DFT (r2SCAN) gives an In atom (bonded to 6 O; 3.89 Å from the defect) at interstitial H (charge -1; as a hydroxyl; nearest metals Zn at 2.5 Å, Ga at 2.6 Å, Zn at 2.6 Å, Zn at 2.6 Å and In at 2.7 Å) in amorphous InGaZnO_x (In/Ga/Zn molar ratio 3/1/2) (remark: such values missed their lab check, which had only other elements; a learned potential made the glass; it may ionize in a larger cell; metals trap two of the electrons, and in HSE06 such forms are almost never as stable as charge +1; includes a lasting rearrangement of the glass; the sign means little, as η is near 1) a ¹¹⁵In NMR quadrupolar coupling parameter C_Q of 169 MHz and a quadrupolar asymmetry parameter η_Q of 0.98. LAK on r²SCAN geometries gives an In atom (bonded to 6 O at 2.14 to 2.33 Å) in low-density a-InGaZnO₄ (ρ = 5.53 g/cm³) (quenched structure 8, no defects) (remark: such values missed their lab check, which had only other elements; a learned potential made the glass) a ¹¹⁵In NMR quadrupolar coupling parameter C_Q of 114 MHz. LAK on r²SCAN geometries gives an In atom (neighbours O at 2.05, 2.13, 2.14, 2.18 and 2.19 Å; nearest metal Ga at 3.05 Å; 3.72 Å from the defect) at interstitial H (charge +1; as a hydroxyl; nearest metals Zn at 2.4 Å, Zn at 2.4 Å, In at 2.5 Å, Zn at 2.8 Å and In at 2.9 Å) in amorphous In-Ga-Zn oxide (In:Ga:Zn = 5:1:6) (remark: such values missed their lab check, which had only other elements; a learned potential made the glass) a ¹¹⁵In NMR quadrupolar coupling parameter C_Q of -124 MHz and a quadrupolar asymmetry parameter η_Q of 0.43. LAK on r²SCAN geometries predicts that an In atom (bonded to 4 O; 2.72 Å from the defect) at interstitial H (charge +1; as a hydroxyl; nearest metals In at 2.6 Å, In at 2.6 Å, In at 2.7 Å, In at 3.2 Å and In at 3.5 Å) in amorphous InGaZnO_x (In/Ga/Zn molar ratio 4/1/1) (remark: such values missed their lab check, which had only other elements; a learned potential made the glass; the structure isn't a minimum in HSE06) has a ¹¹⁵In NMR quadrupolar coupling parameter C_Q of 215 MHz. DFT (r2SCAN) predicts that an In atom (bonded to 6 O at 2.11 to 2.27 Å) in a-In₂O₃ (quenched structure 1, no defects) (remark: such values missed their lab check, which had only other elements; a learned potential made the glass) has a ¹¹⁵In NMR quadrupolar coupling parameter C_Q of -69 MHz and a quadrupolar asymmetry parameter η_Q of 0.47. LAK on r²SCAN geometries predicts that an In atom (bonded to 5 O; 3.67 Å from the defect) at an O vacancy (charge +2; the missing O was bonded to 4 In; nearest metals In at 2.0 Å, In at 2.2 Å, In at 2.3 Å, In at 3.0 Å and Ga at 3.2 Å) in amorphous In-Ga oxide (In:Ga = 3:1) (remark: such values missed their lab check, which had only other elements; a learned potential made the glass) has a ¹¹⁵In NMR quadrupolar coupling parameter C_Q of -179 MHz. LAK on r²SCAN geometries predicts that an In atom (with a share of the trapped electrons; neighbours O at 2.15, 2.19, 2.23 and 2.34 Å; nearest metal Zn at 2.61 Å; 3.88 Å from the defect) at interstitial H (charge -1; as a hydroxyl; nearest metals Zn at 2.3 Å, Zn at 2.6 Å, Zn at 2.6 Å, In at 2.7 Å and Ga at 3.0 Å) in amorphous InGaZnO_x (In/Ga/Zn molar ratio 5/1/3) (remark: such values missed their lab check, which had only other elements; a learned potential made the glass; it may ionize in a larger cell; metals trap two of the electrons, and in HSE06 such forms are almost never as stable as charge +1) has a ¹¹⁵In NMR quadrupolar coupling parameter C_Q of -183 MHz and a quadrupolar asymmetry parameter η_Q of 0.13. DFT (r2SCAN) predicts that an In atom (bonded to 6 O; 3.48 Å from the defect) at an O vacancy (charge +2; the missing O was bonded to 4 In; nearest metals In at 2.4 Å, In at 2.4 Å, In at 2.5 Å, In at 2.7 Å and Zn at 3.0 Å) in amorphous ternary oxide containing indium and zinc in a mole ratio of 1 to 2 (remark: such values missed their lab check, which had only other elements; a learned potential made the glass; the structure isn't a minimum in HSE06) has a ¹¹⁵In NMR quadrupolar coupling parameter C_Q of 239 MHz and a quadrupolar asymmetry parameter η_Q of 0.84. r²SCAN with semicore states predicts that an In atom (bonded to 5 O at 2.07 to 2.29 Å) in amorphous ternary oxide containing indium and zinc in a mole ratio of 1 to 1 (quenched structure 4, no defects) (remark: such values missed their lab check, which had only other elements; a learned potential made the glass) has a ¹¹⁵In NMR quadrupolar coupling parameter C_Q of -199 MHz. HSE06 on r²SCAN geometries gives an In atom (bonded to 5 O; to 6 O without the defect; 2.24 Å from the defect) at an O vacancy holding one H (charge -1; as H on metal; the missing O was bonded to 3 In; nearest metals Ga at 1.6 Å, In at 2.1 Å, In at 2.1 Å, In at 2.2 Å and In at 3.9 Å) in amorphous InGaZnO_x (In/Ga/Zn molar ratio 10/1/1) (remark: such values missed their lab check, which had only other elements; a learned potential made the glass; it may ionize in a larger cell; metals trap two of the electrons, and in HSE06 such forms are almost never as stable as charge +1) a ¹¹⁵In NMR quadrupolar coupling parameter C_Q of -269 MHz. LAK on r²SCAN geometries gives an In atom (bonded to 5 O; 3.89 Å from the defect) at an O vacancy holding two H (charge +2; as one H on metal and a hydroxyl; the missing O was bonded to 1 In, 1 Ga and 2 Zn; nearest metals Ga at 1.8 Å, Zn at 2.1 Å, In at 2.5 Å, Zn at 2.9 Å and Zn at 3.5 Å) in amorphous InGaZnO_x (In/Ga/Zn molar ratio 4/2/3) (remark: such values missed their lab check, which had only other elements; a learned potential made the glass) a ¹¹⁵In NMR quadrupolar coupling parameter C_Q of -210 MHz. DFT (r2SCAN) predicts that an In atom (bonded to 6 O at 2.11 to 2.59 Å) in amorphous ternary oxide containing indium and zinc in a mole ratio of 5 to 1 (quenched structure 1, no defects) (remark: such values missed their lab check, which had only other elements; a learned potential made the glass) has a ¹¹⁵In NMR quadrupolar coupling parameter C_Q of -204 MHz and a quadrupolar asymmetry parameter η_Q of 0.49. DFT (r2SCAN) predicts that an In atom (bonded to 6 O; to 5 O without the defect; 3.72 Å from the defect) at interstitial H (charge -1; as H on metal; nearest metals Ga at 1.6 Å, In at 2.7 Å, Zn at 2.8 Å, In at 3.1 Å and Ga at 3.5 Å) in amorphous InGaZnO_x (In/Ga/Zn molar ratio 2/2/1) (remark: such values missed their lab check, which had only other elements; a learned potential made the glass; usually not the lowest form at this charge; includes a lasting rearrangement of the glass; the sign means little, as η is near 1) has a ¹¹⁵In NMR quadrupolar coupling parameter C_Q of -159 MHz and a quadrupolar asymmetry parameter η_Q of 0.95. HSE06 on r²SCAN geometries predicts that an In atom (bonded to 5 O and 1 H; to 6 O without the defect; 2.09 Å from the defect) at an O vacancy holding two H (charge 0; as two H on metals; the missing O was bonded to 4 In; nearest metals In at 1.9 Å, In at 2.4 Å, In at 2.6 Å, In at 3.5 Å and In at 3.6 Å) in amorphous InGaZnO_x (In/Ga/Zn molar ratio 2/1/1) (remark: such values missed their lab check, which had only other elements; a learned potential made the glass; includes a lasting rearrangement of the glass) has a ¹¹⁵In NMR quadrupolar coupling parameter C_Q of -313 MHz. LAK on r²SCAN geometries gives an In atom (neighbours O at 2.14, 2.18, 2.24, 2.27 and 2.36 Å; H at 1.80 Å; nearest metal Ga at 3.04 Å; 1.8 Å from the defect) at an O vacancy holding one H (charge -1; as H on metal; the missing O was bonded to 3 In; nearest metals In at 1.8 Å, In at 1.9 Å, In at 2.1 Å, Ga at 3.5 Å and In at 3.7 Å) in amorphous InGaZnO_x (In/Ga/Zn molar ratio 3/1/1) (remark: such values missed their lab check, which had only other elements; a learned potential made the glass; it may ionize in a larger cell; metals trap two of the electrons, and in HSE06 such forms are almost never as stable as charge +1) a ¹¹⁵In NMR quadrupolar coupling parameter C_Q of -287 MHz and a quadrupolar asymmetry parameter η_Q of 0.85. LAK on r²SCAN geometries predicts that an In atom (bonded to 6 O; to 5 O without the defect; 3.48 Å from the defect) at an O vacancy (charge +2; the missing O was bonded to 1 In and 2 Ga; nearest metals Ga at 2.3 Å, Ga at 2.4 Å, In at 2.4 Å, Ga at 3.1 Å and Ga at 3.1 Å) in amorphous In-Ga oxide (In:Ga = 2:1) (remark: such values missed their lab check, which had only other elements; a learned potential made the glass; the structure isn't a minimum in HSE06; includes a lasting rearrangement of the glass) has a ¹¹⁵In NMR quadrupolar coupling parameter C_Q of -194 MHz. LAK on r²SCAN geometries predicts that an In atom (bonded to 5 O; 2.80 Å from the defect) at interstitial H (charge -1; as a hydroxyl; nearest metals Zn at 2.5 Å, Zn at 2.6 Å, In at 2.7 Å, In at 2.8 Å and Zn at 2.9 Å) in amorphous In-Ga-Zn oxide (In:Ga:Zn = 1:1:4) (remark: such values missed their lab check, which had only other elements; a learned potential made the glass; it may ionize in a larger cell; metals trap two of the electrons, and in HSE06 such forms are almost never as stable as charge +1; the sign means little, as η is near 1) has a ¹¹⁵In NMR quadrupolar coupling parameter C_Q of -129 MHz. DFT (r2SCAN) predicts that an In atom (bonded to 6 O; 2.98 Å from the defect) at interstitial H (charge -1; as a hydroxyl; nearest metals Zn at 2.2 Å, In at 2.4 Å, Zn at 2.5 Å, In at 2.6 Å and Zn at 2.6 Å) in amorphous ternary oxide containing indium and zinc in a mole ratio of 1 to 3 (remark: such values missed their lab check, which had only other elements; a learned potential made the glass; it may ionize in a larger cell; metals trap two of the electrons, and in HSE06 such forms are almost never as stable as charge +1; includes a lasting rearrangement of the glass; the sign means little, as η is near 1) has a ¹¹⁵In NMR quadrupolar coupling parameter C_Q of -79 MHz and a quadrupolar asymmetry parameter η_Q of 0.90.